Calculated properties

Q: What does AM05 give for Li2BaAsP in I4mm (remark: doubtful: the gap is so narrow that the bands may be crossed or inverted)?
A: The theoretical band gap is 0.14 eV.

Q: What does DFT-HSE06 give for a freestanding sheet of ordered W0.5Mo0.5S1.5Se0.5?
A: The theoretical band gap is 2.15 eV.

Q: What does DFT-HSE06 give for Hf1 Se1 Ta1 Te3 in No. 6 (+1% biaxial strain parallel to (001))?
A: The theoretical band gap is 0.00 eV.

Task: estimate the evGW0@r2SCAN result for Br2 Cl4 K2 Mn1 in No. 139.
Answer: theoretical band gap 3.13 eV

Task: estimate the GW (G0W0@PBE) result for Ge1 O8 Ti3 in No. 10.
Answer: theoretical band gap 3.12 eV

Task: estimate the DFT-HSE06 result for C1 Sn5 in No. 69.
Answer: theoretical band gap 0.00 eV

Q: What does rVV10 give for C6H3Cl2NO2 in No. 11?
A: The theoretical band gap is 1.99 eV.

Q: What does DFT-PBEsol give for Br2 Cl4 K2 Te1 in No. 139?
A: The theoretical band gap is 2.02 eV.